{"formula": "LaNpAu4Ge4", "sg": "No. 65", "xc": "r²SCAN-L", "remark": "doubtful: it includes the strain energy of another functional's geometry", "energy of mixing from NpAu2Ge2 and LaAu2Ge2 in the I4/mmm structure [meV/atom]": 236.0}